Calculations on the cubic ZnS(110)/zircon-type HfSiO4(101) heterojunction with r2SCAN+rVV10 with HSE06 band edges yield a ΔEv (ZnS relative to HfSiO4) of 2.21 eV and a ΔEc (ZnS relative to HfSiO4) of -1.67 eV.
Calculations on the cubic SrO(100)/monoclinic SrGeO3(11-1) heterojunction with r2SCAN+rVV10 with HSE06 band edges yield a ΔEv (SrO relative to SrGeO3) of 1.19 eV and a ΔEc (SrO relative to SrGeO3) of 0.701 eV.
Calculations on the tetragonal CaMoO4(001)/HfO2(010) (Pbca) heterojunction with r2SCAN+rVV10 with HSE06 band edges yield a ΔEv (CaMoO4 relative to HfO2) of -0.626 eV and a ΔEc (CaMoO4 relative to HfO2) of -1.82 eV.
Calculations on the tetragonal CuGaTe2(110)/tetragonal RbN3(112) heterojunction with r2SCAN+rVV10 with HSE06 band edges yield a ΔEv (CuGaTe2 relative to RbN3) of 2.76 eV and a ΔEc (CuGaTe2 relative to RbN3) of -1.60 eV.
With r2SCAN+rVV10 with HSE06 band edges, we obtain for I4/mmm XeF2(101) on F-43m TiNiSn(110) a ΔEv (XeF2 relative to TiNiSn) of -0.733 eV and a ΔEc (XeF2 relative to TiNiSn) of 2.55 eV.
Calculations on the rhombohedral NaYS2(10-14)/zinc-blende ZnTe(110) heterojunction with r2SCAN+rVV10 with HSE06 band edges yield a ΔEv (NaYS2 relative to ZnTe) of -1.10 eV and a ΔEc (NaYS2 relative to ZnTe) of 0.0450 eV.
With r2SCAN+rVV10 with HSE06 band edges, we obtain for the tetragonal MgF2(100)/cubic BeS(110) heterojunction a ΔEv (MgF2 relative to BeS) of -5.40 eV and a ΔEc (MgF2 relative to BeS) of 0.155 eV.
With r2SCAN+rVV10 with HSE06 band edges, we obtain for P-6c2 BaTiSi3O9(0001) on Fm-3m Na2O(111) a ΔEv (BaTiSi3O9 relative to Na2O) of -1.83 eV and a ΔEc (BaTiSi3O9 relative to Na2O) of -0.352 eV.
With r2SCAN+rVV10 with HSE06 band edges, we obtain for the orthorhombic Sb2S3(100)/tetragonal SrHCl(001) heterojunction a ΔEv (Sb2S3 relative to SrHCl) of 1.12 eV and a ΔEc (Sb2S3 relative to SrHCl) of -2.13 eV.
Calculations on P21/m TiS3(001) on Fm-3m TmN(100) with r2SCAN+rVV10 with HSE06 band edges (remark: 4f levels left out) yield a ΔEv (TiS3 relative to TmN) of -0.593 eV and a ΔEc (TiS3 relative to TmN) of -0.442 eV.
Calculations on R-3m NaRhO2(10-14) on Fm-3m MgO(100) with r2SCAN+rVV10 with HSE06 band edges yield a ΔEv (NaRhO2 relative to MgO) of 1.41 eV and a ΔEc (NaRhO2 relative to MgO) of -2.04 eV.
Calculations on P-3m1 La2O3(0001) on Pmn21 AgCu2PS4(110) with r2SCAN+rVV10 with HSE06 band edges yield a ΔEv (La2O3 relative to AgCu2PS4) of -1.24 eV and a ΔEc (La2O3 relative to AgCu2PS4) of 1.54 eV.
Calculations on P2/c InNbO4(010) on R-3m Bi2Se3(0001) with r2SCAN+rVV10 with HSE06 band edges yield a ΔEv (InNbO4 relative to Bi2Se3) of -2.12 eV and a ΔEc (InNbO4 relative to Bi2Se3) of 2.53 eV.
With r2SCAN+rVV10 with HSE06 band edges, we obtain for the cubic NaCl(100)/cubic Si(110) heterojunction, lattice match 3 a ΔEv (NaCl relative to Si) of -2.39 eV and a ΔEc (NaCl relative to Si) of 3.18 eV.
Calculations on the kesterite Cu2ZnGeTe4(100)/rocksaline MgMoN2(10-12) heterojunction with r2SCAN+rVV10 with HSE06 band edges yield a ΔEv (Cu2ZnGeTe4 relative to MgMoN2) of -0.238 eV and a ΔEc (Cu2ZnGeTe4 relative to MgMoN2) of -1.13 eV.
Calculations on the orthorhombic ScAlN2(100) [wurtzite (11-20)]/orthorhombic Ca2Si(100) heterojunction with r2SCAN+rVV10 with HSE06 band edges yield a ΔEv (ScAlN2 relative to Ca2Si) of -3.47 eV and a ΔEc (ScAlN2 relative to Ca2Si) of 0.0598 eV.
With r2SCAN+rVV10 with HSE06 band edges, we obtain for the tetragonal La2Pd2O5(100)/rhombohedral Al4C3(0001) heterojunction a ΔEv (La2Pd2O5 relative to Al4C3) of -1.38 eV and a ΔEc (La2Pd2O5 relative to Al4C3) of -0.667 eV.
With r2SCAN+rVV10 with HSE06 band edges, we obtain for the cubic SrMnO3(100)/kesterite Cu2ZnSnS4(100) heterojunction a ΔEv (SrMnO3 relative to Cu2ZnSnS4) of -0.585 eV and a ΔEc (SrMnO3 relative to Cu2ZnSnS4) of 0.0359 eV.
With r2SCAN+rVV10 with HSE06 band edges, we obtain for the tetragonal Na3PaF8(001)/cubic SrTiO3(100) heterojunction a ΔEv (Na3PaF8 relative to SrTiO3) of -3.10 eV and a ΔEc (Na3PaF8 relative to SrTiO3) of -0.129 eV.
With r2SCAN+rVV10 with HSE06 band edges, we obtain for the cubic KCl(100)/scheelite-type HfGeO4(001) heterojunction a ΔEv (KCl relative to HfGeO4) of 0.799 eV and a ΔEc (KCl relative to HfGeO4) of 1.15 eV.
Calculations on I4/mmm Na4OI2(001) on P21/c Ba3P14(010) with r2SCAN+rVV10 with HSE06 band edges yield a ΔEv (Na4OI2 relative to Ba3P14) of -0.0808 eV and a ΔEc (Na4OI2 relative to Ba3P14) of 1.21 eV.
Calculations on the monoclinic SrSiO3(11-1)/tetragonal Ba2HfS4(001) heterojunction with r2SCAN+rVV10 with HSE06 band edges yield a ΔEv (SrSiO3 relative to Ba2HfS4) of -2.96 eV and a ΔEc (SrSiO3 relative to Ba2HfS4) of 1.88 eV.
With r2SCAN+rVV10 with HSE06 band edges, we obtain for the hexagonal MoSe2(0001)/trigonal BaMg2Bi2(0001) heterojunction a ΔEv (MoSe2 relative to BaMg2Bi2) of -1.49 eV and a ΔEc (MoSe2 relative to BaMg2Bi2) of -0.655 eV.
Calculations on the SiC(110) (F-43m)/orthorhombic InOF(101) heterojunction with r2SCAN+rVV10 with HSE06 band edges yield a ΔEv (SiC relative to InOF) of 1.35 eV and a ΔEc (SiC relative to InOF) of 0.434 eV.